DFT results

Compound  Space group  Functional  Energy of mixing from Ba3SSe2 and Sr3SSe2 in the P-3m1 structure [meV/atom]
Ba₃Sr₃S₂Se₄  Cm  HSE06  20.19